Calculated properties

clean NiSi(010) (Pnma setting, b the shortest axis), surface Si atom (bonded to 4 Ni and Si, and to W of the adsorbate; 0.1 Å above the adsorbate-free surface's top heavy atom) beside reacted WCl6 (split into Cl4W (on Ni and Si) and 2 × Cl (on Si)), 0.89 nm⁻² coverage / RPBE ΔSCF on r2SCAN+rVV10 geometries (remark: its lab check passed, but had no case like this; the thin slab distorts; the surface is metastable, as it has a lower form; other products may be lower) / Si 2p3/2 XPS peak position on a Fermi-referenced binding-energy scale calibrated with one measured line: 99.17 eV / silicon 2p3/2 core-electron binding energy shift (ΔCEBE) from the same level in the substrate: -0.51 eV
Si(100)-(2×1), with one OH and one H on each dimer, and every OH on the same side of the row, surface Si atom (bonded to 2 Si, and to N and F of the adsorbate; 2.9 Å below the adsorbate-free surface's top heavy atom) beside reacted NF3 (split into N (on Si) and 3 × F (on Si)), coverage 0.85 per nm² / r2SCAN ΔSCF on r2SCAN+rVV10 geometries (remark: other products may be lower) / Si 2p3/2 XPS peak position on a binding-energy scale zeroed at the adsorbate-free surface's vacuum level and calibrated with one measured line: 105.79 eV / silicon 2p3/2 core-electron binding energy shift (ΔCEBE) from the same level in the substrate: 2.22 eV / initial-state contribution to the Si 2p3/2 core-level shift relative to the substrate peak: 1.76 eV / final-state contribution to the Si 2p3/2 core-level shift relative to the substrate peak: 0.46 eV
CoSi2(111) (bare, Si-Co-Si termination), surface Si atom (bonded to 3 Co and 2 Si, and to Cl and Ti of the adsorbate; level with the adsorbate-free surface's top heavy atom; one of 2 alike) beside intact adsorbed TiCl4, 0.91 nm⁻² coverage / PBEsol ΔSCF on r2SCAN+rVV10 geometries (remark: its lab check passed, but had no case like this; at best metastable, as a reacted form is lower) / Si 2p3/2 XPS peak position on a Fermi-referenced binding-energy scale calibrated with one measured line: 99.68 eV / silicon 2p3/2 core-electron binding energy shift (ΔCEBE) from the same level in the substrate: 0.10 eV
amorphous SiO2 with a surface OH density of 4.1 nm⁻², Si atom (in a molecule with no bond to the surface; bonded to 3 O and C) of intact adsorbed SiPh(OMe)3, 0.69 nm⁻² coverage / r2SCAN ΔSCF on r2SCAN+rVV10 geometries (remark: its lab check passed, but had no case like this; one small patch, and a learned potential made the glass; the surface is metastable, as it has a lower form) / Si 2p3/2 XPS peak position on a binding-energy scale zeroed at the adsorbate-free surface's vacuum level and calibrated with one measured line: 107.52 eV / silicon 2p3/2 core-electron binding energy shift (ΔCEBE) from the same level in the substrate: -1.34 eV / initial-state contribution to the Si 2p3/2 core-level shift relative to the substrate peak: -1.17 eV / final-state contribution to the Si 2p3/2 core-level shift relative to the substrate peak: -0.17 eV
NH2/NH-terminated a-Si3N4 (4.3 NH2 nm⁻², 4.3 NH nm⁻²), Si atom (bonded to 3 Cl and Si, and to N of the surface) of intact adsorbed Si2Cl6, 0.86 nm⁻² coverage / PBEsol ΔSCF on r2SCAN+rVV10 geometries (remark: its lab check passed, but had no case like this; one small patch, and a learned potential made the glass; the surface is metastable, as it has a lower form) / Si 2p3/2 XPS peak position on a binding-energy scale zeroed at the adsorbate-free surface's vacuum level and calibrated with one measured line: 106.46 eV / silicon 2p3/2 core-electron binding energy shift (ΔCEBE) from the same level in the substrate: 1.35 eV
Ru(0001) slab with an ordered (2×2) overlayer of O adatoms in threefold hcp positions (¼ monolayer), Si atom (bonded to 2 N and 2 C) of intact adsorbed SiMe2(NMe2)2, 0.99 nm⁻² coverage / r2SCAN ΔSCF on r2SCAN+rVV10 geometries (remark: its lab check passed, but had no case like this; the hole is probably overscreened in this small cell) / Si 2p3/2 XPS peak position on a Fermi-referenced binding-energy scale calibrated with one measured line: 101.06 eV
amorphous InGaZnO4 with a surface OH density of 6.9 nm⁻², Si atom (bonded to H and 3 N, and to O of the surface) of intact adsorbed SiH(NMe2)3, 0.86 nm⁻² coverage / r2SCAN ΔSCF on r2SCAN+rVV10 geometries (remark: its lab check passed, but had no case like this; one small patch, and a learned potential made the glass; the surface is metastable, as it has a lower form; at best metastable, as a reacted form is lower) / Si 2p3/2 XPS peak position on a binding-energy scale zeroed at the adsorbate-free surface's vacuum level and calibrated with one measured line: 106.07 eV
Ir(111)-(2×2) with 0.25 ML of O in fcc sites, Si atom (bonded to 2 F, and to O and Ir of the surface) of intact adsorbed SiF2, 0.98 nm⁻² coverage / r2SCAN ΔSCF on r2SCAN+rVV10 geometries (remark: its lab check passed, but had no case like this; a bond of the surface opens) / Si 2p3/2 XPS peak position on a Fermi-referenced binding-energy scale calibrated with one measured line: 100.52 eV
hydroxylated monoclinic HfO2(-111) surface (2.3 terminal OH/nm², 2.3 bridging OH/nm²), Si atom (bonded to 2 N and 2 C) of intact adsorbed SiMe2(NMe2)2, 0.76 nm⁻² coverage / HSE06 ΔSCF on r2SCAN+rVV10 geometries (remark: its lab check passed, but had no case like this) / Si 2p3/2 XPS peak position on a binding-energy scale zeroed at the adsorbate-free surface's vacuum level and calibrated with one measured line: 106.30 eV
clean (001) face of TiSi2 in the C54 structure, surface Si atom (bonded to 3 Si and 4 Ti, and to Ru of the adsorbate; 0.7 Å below the adsorbate-free surface's top heavy atom) beside intact adsorbed RuO4, 0.64 nm⁻² coverage / r2SCAN ΔSCF on r2SCAN+rVV10 geometries (remark: its lab check passed, but had no case like this; the thin slab distorts; the surface is metastable, as it has a lower form; partly dissociated, with a bond stretched by over 18%; at best metastable, as a reacted form is lower; a bond of the surface opens) / Si 2p3/2 XPS peak position on a Fermi-referenced binding-energy scale calibrated with one measured line: 98.91 eV / silicon 2p3/2 core-electron binding energy shift (ΔCEBE) from the same level in the substrate: -0.06 eV / initial-state contribution to the Si 2p3/2 core-level shift relative to the substrate peak: -0.19 eV / final-state contribution to the Si 2p3/2 core-level shift relative to the substrate peak: 0.13 eV